Task: estimate the transition-state theory on rev-vdW-DF2//r2SCAN+rVV10 result for the reaction In(CH3)2* + H* → InCH3* + CH4(g) (elimination from an adsorbed fragment; the group's CH3 leaves with the other site's H) at two bonded surface atoms (Ga-H and N-In(CH3)2) on otherwise clean GaN(10-10) (1.32 nm² cell) (remark: not checked against measurements; the surface rearranged as it relaxed).
Answer: log10 of the rate constant in s⁻¹ at 700 °C 2.5, log10 of the rate constant in s⁻¹ at 900 °C 4.4 and log10 of the rate constant in s⁻¹ at 1100 °C 5.8

Task: estimate the r2SCAN molecular dynamics result for one impact of a neutral 25 eV Ar atom on α-cristobalite SiO2(101) with 4.9 Cl per nm² (incident along the normal, on a line that passes 1.52 Å from Cl 1.5 Å above the top and 1.48 Å from Si 0.5 Å below the top, slab at 0 K, depths below the host's highest atom, negative above it) (remark: one trajectory, not a mean).
Answer: E_kin,slab(t = 1.2 fs) 0.00 eV, E_kin,slab(t = 7.1 fs) 0.00 eV, E_kin,slab(t = 13 fs) 0.01 eV, E_kin,slab(t = 19 fs) 0.18 eV, E_kin,slab(t = 25.3 fs) 1.84 eV and E_kin,slab(t = 26.7 fs) 2.53 eV

Task: estimate the DFT-r2SCAN result for an extra Rh atom in amorphous Si4O5N2 (charge +3, mean over cells' lowest sites) (remark: this method missed its lab check; a learned potential made the glass).
Answer: shortest interatomic distance from Rh 1.92 Å

Task: estimate the r2SCAN+rVV10//rev-vdW-DF2 result for AlI3 adsorbed on Al-terminated Al3Ti(110) precovered with 17.9 Ti per nm² (1.4 nm² cell) (remark: the same calculation in rev-vdW-DF2 missed its lab check on clean surfaces; the surface itself rearranges; the program warned about an electronic state; an adsorbate has partly split; it may split as it lands).
Answer: adsorbate binding energy (negative = attractive) -4.32 eV

Q: What does ωB97X-D3(BJ) give for the transition state of the gas-phase reaction MoO2(acac)2 + SiH(NH2)3 → MoH(O)(OSi(NH2)3)(acac)2 (singlet path; second reactant: a molecular model of a hydride on nitride; surface modeled: silicon nitride; acac: acetylacetonate)?
A: The imag. freq. (abs. value) is 179 cm⁻¹, the d(Mo–Si) of the additional bond between the reactants is 2.89 Å, the Mayer bond order of the additional Mo–Si bond between the two reactants is 0.25 and the sum of Hirshfeld atomic charges Σq over the fragment from reactant 1 is 0.00 e.

Task: estimate the transition-state theory on HSE06-D3(BJ)//r2SCAN+rVV10 result for the etch step (*Ge)(*GeH)Ge(OH)2 + H2O(g) → (*Ge)Ge(OH)3 + *GeH2 (H2O breaking the Ge-Ge chain bond; once the site has reacted with 1 H2O) on H-terminated Ge(110) (one H per surface Ge atom) (in-plane cell area of 1.36 nm²) (remark: r2SCAN+rVV10 missed its lab check on barriers).
Answer: decadic logarithm of the barrier-crossing frequency per vacant site in s⁻¹ from the gas at 1 Torr and 25 °C -20.0, decadic logarithm of the barrier-crossing frequency per vacant site in s⁻¹ from the gas at 1 Torr and 250 °C -10.5, decadic logarithm of the barrier-crossing frequency per vacant site in s⁻¹ from the gas at 1 Torr and 600 °C -5.3, log10 of the rate constant in s⁻¹ for reaction from the adsorbed state at 25 °C -16.4, log10 of the rate constant in s⁻¹ for reaction from the adsorbed state at 250 °C -4.1 and log10 of the rate constant in s⁻¹ for reaction from the adsorbed state at 600 °C 2.4

Task: estimate the PBEsol on HSE06 geometries result for the model's only O atom bonded to two Al and two Zn in the amorphous Al2O3 in a stack of amorphous Al2O3 on amorphous InGaZnO4 (remark: atoms' shifts narrowly missed their lab check; one small model of the interface).
Answer: oxygen 1s core-level binding-energy shift (initial state) from the average over the amorphous Al2O3 interior 0.91 eV

Task: estimate the r2SCAN+rVV10 result for the reaction Hf* + 4 F* + 2 Si(CH3)3(OCH3)(g) → Hf vacancy + HfF2(OCH3)2(g) + 2 SiF(CH3)3(g) at a top Hf atom (originally bonded to 6 F; already out on the surface, 6.3 Å from its lattice site) on F-terminated m-HfO2(-111) (18.3 F nm⁻²) (on a reconstructed surface, cell area 1.31 nm²) (remark: this method missed its lab check on which materials etch; the surface has many rebuilt forms, and lower ones may exist; the surface is metastable, as it has a lower form).
Answer: overall reaction energy per atom removed 2.31 eV

Q: What does RPBE//rev-vdW-DF2 give for Al(C2H5)2Cl on Al/Ru-terminated RuAl(110) (remark: the same calculation in rev-vdW-DF2 missed its lab check on binding energies; some starts fell apart, so it may be short-lived)?
A: The adsorption Gibbs free energy ΔG_ads(T, p) at T = 200 °C and p = 10 Pa, harmonic approximation is 0.69 eV, the adsorption Gibbs free energy ΔG_ads(T, p) at T = 300 °C and p = 10 Pa, harmonic approximation is 0.99 eV and the adsorption Gibbs free energy ΔG_ads(T, p) at T = 400 °C and p = 10 Pa, harmonic approximation is 1.29 eV.

Task: estimate the DFT-r2SCAN result for GaSb (F-43m) with In on 3.12% of the Ga sites (5.5×10²⁰ cm⁻³) (periodic array of neutral dopants, at the undoped r2SCAN+rVV10 lattice, no spin-orbit coupling) (remark: not checked against measurements).
Answer: doped-to-undoped conduction band velocity ratio at the filling level for one electron per dopant, corrected for supercell band folding 1, spectral weight of the unfolded conduction band at the hypothetical EF for n = N_dopant 98 %, proportion of conduction-band wavefunction weight on In sites at EF assuming one electron per dopant 1.0 % and replaced-atom character of the undoped conduction band at the energy corresponding to a filling of one electron per dopant 1.5 %

Q: What does r2SCAN ΔSCF on r2SCAN+rVV10 geometries give for a Cl atom (in CH3Cl2Si; bonded to Si, and to Ti of the surface; one of 2 alike) of reacted SiMeCl3 (split into CH3Cl2Si (on Ti) and Cl (on Ti)) on pristine TiN (100) facet (surface coverage 0.86 nm⁻²) (remark: its lab check passed, but had no case like this; other products may be lower)?
A: The binding energy of the Cl 2p3/2 photoemission line (zero at the Fermi level, calibrated using one measured line) is 199.83 eV.

Task: estimate the result of a mean-field microkinetic model on rev-vdW-DF2 (worse than guessing on published processes) for thermal ALD of TaSi2 on Si-terminated TaSi2(10-12) from Ta((CH3)3CN)(N(CH3)2)3, then SiH3N(CH3)2 (doses: 10 Pa for 2 s then 100 Pa for 10 s, with 5 s purges) (remark: this model missed its lab check; growth from the precursor alone may be false; the model has no sink for the precursor's carbon, so any that stays limits growth; saturation is unsure, as dense layers rebuild the surface; no growth of TaSi2, with solid SiC favoured; that may be false, as this functional puts deposition too far uphill).
Answer: net Si atom uptake per ALD cycle at 400 °C 0.013 atoms/nm² and net Ta atom uptake per ALD cycle at 400 °C 0.0064 atoms/nm²

Q: What does r2SCAN + T-matrix give for a vacant O lattice site in tetragonal germanium dioxide (q = +2) (remark: not checked against measurements; the defect's scattering is probably a little low; a charged defect's resonance can depend on the cell's size; a lower structure may have been missed; this charge state may not be the stable one)?
A: The minimum resonant phonon-scattering frequency, sharp or broad, from the phase shifts δ(ω) is 4.5 THz.

Task: estimate the r2SCAN+rVV10 result for Co dopant at the coincidence-site-lattice interface between Rh(111) and two stacked graphene sheets (most open Rh site substituted, 1 solute/0.81 nm², supercell of 13:16 surface cells, relative rotation 13.9°, strain in graphene -1.6% and -1.6%) (remark: not checked against measurements; an idealized interface, with no sites tried inside the graphene).
Answer: segregation energy relative to a substitutional site in bulk Rh (negative = favorable segregation) -0.11 eV

Q: What does PBEsol on r2SCAN geometries give for vacancy-mediated migration of La in tantalum hemicarbide (Ta2C) [P-3m1] (substitutional on the Ta site, paired with a Ta vacancy, chemical potentials limited by the elemental phases or spontaneous vacancy formation, competing compounds neglected) (remark: the same calculation in r2SCAN missed its lab check; diffusion in real samples may be far faster)?
A: The Q with thermal equilibrium vacancies (Ta-rich limit) is 7.83 eV and the Q with thermal equilibrium vacancies (C-rich limit) is 6.83 eV.

Task: estimate the r2SCAN on HSE06 geometries result for a Zr substitutional on Hf adjacent to interstitial O (Zr_Hf–O_i) in ferroelectric orthorhombic hafnium oxide (charge +1, spin 1/2, about C1 symmetry, nucleus: O with 2 Hf at 2.04 to 2.15 Å and 1 Zr at 2.18 Å, 2.44 Å from the atom with the most spin) (remark: this charge is never the stable one; the electron may be partly the host's own).
Answer: ¹⁷O nuclear quadrupole coupling e²Qq/h 1.07 MHz and local spin population from Voronoi analysis 0.064 electrons

Task: estimate the result of a mean-field microkinetic model on r2SCAN+rVV10//rev-vdW-DF2 (worse than guessing on published processes) for thermal ALD of CuAl on Al/Cu-terminated η2-CuAl(001) (axes b < c < a) from Cu(hfac)(cod), then Al(C2H5)3 (doses: 10 Pa for 2 s then 100 Pa for 10 s, with 5 s purges, cod: 1,5-cyclooctadiene, hfac: hexafluoroacetylacetonate) (remark: this model missed its lab check; the precursor already loosens a ligand as it lands; the model has no sink for the precursor's carbon, so any that stays limits growth; saturation is unsure, as dense layers rebuild the surface; no growth of CuAl, with solid Al2O3 favoured; that may be false, as this functional puts deposition too far uphill).
Answer: net Al atom uptake per ALD cycle at 100 °C 0.00 atoms/nm² and net Cu atom uptake per ALD cycle at 100 °C 0.00 atoms/nm²

Q: What does r2SCAN ΔSCF give for a Zn atom (with a share of the trapped electrons; neighbours O at 1.90, 1.94 and 2.19 Å; nearest metal In at 2.72 Å; 1.76 Å from the defect) at an O vacancy with one H 3.8 Å away (charge -1; as H on metal; the missing O was bonded to 3 In and 1 Zn; the metals nearest to the vacant site are Zn at 1.8 Å, In at 1.8 Å, In at 2.2 Å, Zn at 2.9 Å and In at 3.2 Å) in amorphous InZnO_x (In/Zn = 2/1) (remark: not checked against measurements; a learned potential made the glass; it may ionize in a larger cell; metals trap two of the electrons, and in HSE06 such forms are almost never as stable as charge +1; without the cell's charged background, about 0.2 eV higher per unit of positive charge)?
A: The EB(Zn 2p) − ⟨EB(Zn 2p, defect-free film)⟩ is -0.01 eV.

Q: What does harmonic transition-state theory on rev-vdW-DF2 give for the reaction Ni(Me-amd)2* → Ni(CH3NC(CH3)NCH2)(Me-amd)* + H* on Al/Ni-terminated NiAl(110) precovered with 2.4 Me-amd per nm² (1.64 nm² cell, Me-amd: N,N'-dimethylacetamidinate) (remark: this method missed its lab check on clean surfaces' barriers; an adsorbed state may be short-lived; may be too fast, as any rise to the separated fragments isn't counted)?
A: The log10 of the forward rate constant in s⁻¹ at 200 °C is 1.4, the log10 of the forward rate constant in s⁻¹ at 300 °C is 3.3 and the log10 of the forward rate constant in s⁻¹ at 400 °C is 4.7.

Task: estimate the TASK result for a Ga dangling bond (backed by two As and one O) with added S near the interface of Al2O3 on cation-terminated In0.5Ga0.5As(001) (0.4 Å into the In0.5Ga0.5As from interface 1, the upper cation-terminated (001) face of In0.5Ga0.5As against Al2O3) (remark: one site in one model; a metastable level in HSE06; a lower structure may be missing; the passivant also bonds to other atoms; the same calculation in HSE06 missed its lab check).
Answer: +1/0 CTL relative to the In0.5Ga0.5As VBM 0.59 eV

Q: What does HSE06 on r2SCAN geometries give for V_C in the Si core of the 90° basal-plane Shockley partial dislocation in silicon carbide (SiC) [P63mc] (4H polytype, Burgers vector 1/3⟨1-100⟩, line along ⟨11-20⟩, glide plane (0001), core structure: glide set, with the single-period reconstruction, one defect per 12.3 Å of line) (remark: the same calculation in r2SCAN missed its lab check in Si; may include the metastable core's own relaxation)?
A: The defect–dislocation interaction energy at EF = Eg/2 above the VBM, attraction counted as positive, charge 0 at the core and +2 in bulk is 2.59 eV, the defect–dislocation binding energy for q = +2, positive for attraction is 1.67 eV, the defect–dislocation binding energy for q = +1, positive for attraction is 2.28 eV, the defect–dislocation binding energy for q = 0, positive for attraction is 2.86 eV and the defect–dislocation binding energy for q = -1, positive for attraction is 3.30 eV.

Q: What does r2SCAN+rVV10//rev-vdW-DF2 give for the reaction Ru(CH3)Cp(CO)2* + O* → Ru(cyclo[CCHCHCHCH])(CH3)(CO)2* + OH* on Ru(0001) precovered with 10.1 O per nm² (A = 1.59 nm²) (remark: the same calculation in rev-vdW-DF2 missed its lab check on clean surfaces' barriers; the clean surface's cell may differ in width; it binds differently on the clean surface)?
A: The ETS(covered) − ETS(clean), both relative to the gas phase is 2.75 eV.

Q: What does DFT-HSE06 give for Ti on Si's site near the interface of Si4O5N2 on Si(001) (3.1 Å into the Si from interface 1) (remark: one site in one model; shallow levels aren't counted)?
A: The q(EF = E_VBM), Si is 0.00 e and the equilibrium charge state at EF = EC in Si is -1 e.

Q: What does rev-vdW-DF2 give for Ir(CH2CH)(C2H4)(acac)(a) → Ir(CH2CH)(C2H4)(a) + acac(a) on iridium(100) (acac: acetylacetonate) (remark: this method puts whole depositions too far uphill)?
A: The energy change of the surface reaction, each species adsorbed on its own is -0.35 eV.